Calculated properties

cubic barium fluoride (BaF₂) (space group Fm3̄m), fluorite structure, (001)[100] shear, other stress components relaxed | RPBE (remark: the same calculation in r2SCAN missed its lab check; in r2SCAN an instability sets in before the peak) | theoretical shear strength at the first true-stress peak 5.10 GPa
cubic ruthenium (Ru) (space group Fm3̄m), under (111)[112̄] shear, all other stress components relaxed | r2SCAN (remark: this method missed its lab check; in r2SCAN an instability sets in before the peak) | theoretical shear strength at the first true-stress peak 23.9 GPa | ratio of ideal shear strength to shear modulus 0.156
germanium (Ge) (space group Fd3̄m), ordered alloy with aluminum at a site fraction x = 1/16 on the germanium sublattice, cell formula Ge₁₅Al, SG F4̄3m, charge 0, shear plane (111), shear direction [112̄], other σij = 0 | r2SCAN (remark: not checked against measurements; earlier instabilities weren't tested) | theoretical shear strength at the first true-stress peak 6.09 GPa | critical engineering shear strain at the stress peak 28 % | Δτ_ideal/τ_ideal(pure host) -1.5 %
SiC (space group P63mc), 6H polytype, in shear on (10-10) along [-12-10], other stresses relaxed | PBEsol (remark: the same calculation in r2SCAN missed its lab check) | theoretical shear strength at the first true-stress peak 32.3 GPa
orthorhombic zirconia (ZrO₂) (space group Pca2₁), polar orthorhombic, shortest axis b and longest a, shear system (110)[001], other five stress components relaxed | HSE06 on r2SCAN geometries (remark: the same calculation in r2SCAN missed its lab check; the functionals may not fail in the same way) | ideal shear strength (estimated at the r2SCAN peak strain) 5.40 GPa
Ru2Al3 (space group I4/mmm), Os2Al3-type structure, in shear on (010) along [100], other stresses relaxed | RPBE (remark: the same calculation in r2SCAN missed its lab check; in r2SCAN an instability sets in before the peak) | theoretical shear strength at the first true-stress peak 23.6 GPa
Ni2Al3 (space group P-3m1), D513 structure, in shear on (10-11) along [-12-10], other stresses relaxed | PBEsol (remark: the same calculation in r2SCAN missed its lab check; the indices depend on the axes' setting, which may be turned 180° about c from the usual one) | theoretical shear strength at the first true-stress peak 15.9 GPa
GaSb (space group F-43m), in shear on (110) along [001], other stresses relaxed | RPBE (remark: the same calculation in r2SCAN missed its lab check) | theoretical shear strength at the first true-stress peak 6.94 GPa
cubic beryllium telluride (BeTe) (space group F4̄3m), under (111)[11̄0] shear, all other stress components relaxed | RPBE (remark: the same calculation in r2SCAN missed its lab check) | theoretical shear strength at the first true-stress peak 7.27 GPa
InP (space group F-43m), ordered alloy with Bi on 1 of 8 P sites, neutral In8P7Bi cell of symmetry F-43m, in shear on (111) along [11-2], other stresses relaxed | RPBE (remark: not checked against measurements; earlier instabilities weren't tested) | theoretical shear strength at the first true-stress peak 3.19 GPa | critical engineering shear strain at the stress peak 28 % | Δτ_ideal/τ_ideal(pure host) -27.7 %
cubic indium antimonide (InSb) (space group F4̄3m), under (111)[112̄] shear, all other stress components relaxed | PBEsol (remark: the same calculation in r2SCAN missed its lab check) | theoretical shear strength at the first true-stress peak 2.28 GPa
cubic scandium trialuminide (Al₃Sc) (space group Pm3̄m), Cu₃Au-type, simple shear on the (001) plane in the [100] direction, other stress components relaxed | RPBE (remark: the same calculation in r2SCAN missed its lab check; in r2SCAN an instability sets in before the peak; the crystal gives way abruptly) | theoretical shear strength at the first true-stress peak 9.37 GPa
cubic boron phosphide (BP) (space group F4̄3m), under (111)[1̄1̄2] shear, all other stress components relaxed | PBEsol (remark: the same calculation in r2SCAN missed its lab check) | theoretical shear strength at the first true-stress peak 36.6 GPa
cubic cobalt disilicide (CoSi₂) (space group Fm3̄m), fluorite structure, (111)[11̄0] shear, other stress components relaxed | RPBE (remark: the same calculation in r2SCAN missed its lab check; in r2SCAN an instability sets in before the peak) | theoretical shear strength at the first true-stress peak 16.7 GPa